{"compound": "MoLiSe2", "space_group": "R-3m, rhombohedral", "method": "PBEsol", "remark": "doubtful: it relaxed to a cell whose proportions differ from the given one's by over 8%", "electronic density of states near the Fermi level (within about 0.2 eV) [states/eV per atom]": 0.647, "Fermi velocity averaged over the Fermi surface [10⁵ m/s]": 3.201}
{"compound": "SnTiHf2S8", "system": "atomically thin sheet, in-plane uniaxial ε = +1.5%, ⊥ shortest lattice translation, other dimensions kept constant", "method": "PBEsol", "remark": "doubtful: the differences between the cells may be largely numerical noise or rounding", "directionally averaged hole effective mass (harmonic mean) [mₑ]": 0.319}